{"formula": "alpha-alumina", "sg": "R-3c, no. 167", "case": "interstitial Mo atom (Mo_i), total magnetic moment 2 μB for q = +4 and 3 μB for q = +3", "xc": "HISS", "remark": "the same atoms are lower as another defect; an unsure charge correction", "mass-weighted displacement ΔQ between the charge states (+4/+3) [amu^½ Å]": 1.00, "largest displacement of an atom between the charge states (+4/+3) [Å]": 0.09}
{"formula": "4H-silicon carbide", "case": "Al–vacancy complex (Al_Si–V_C), C_h–Si_k site pair, total magnetization 1 μ_B (q = 0) and 0 μ_B (q = -1)", "xc": "HSE06", "remark": "the spin is unsure", "mass-weighted displacement ΔQ between the charge states (0/-1) [amu^½ Å]": 1.70, "largest displacement of an atom between the charge states (0/-1) [Å]": 0.15}
{"formula": "c-silicon", "case": "Al–S complex (Al_Si–S_Si), total magnetic moment 0 μB for q = +1 and 1 μB for q = 0", "xc": "r²SCAN", "mass-weighted displacement ΔQ between the charge states (+1/0) [amu^½ Å]": 1.72, "largest displacement of an atom between the charge states (+1/0) [Å]": 0.19}
{"formula": "cubic diamond (carbon)", "case": "Au substitutional (Au_C), total magnetic moment 2 μB for q = -1 and 1 μB for q = -2", "xc": "r²SCAN", "mass-weighted displacement ΔQ between the charge states (-1/-2) [amu^½ Å]": 1.11, "largest displacement of an atom between the charge states (-1/-2) [Å]": 0.07}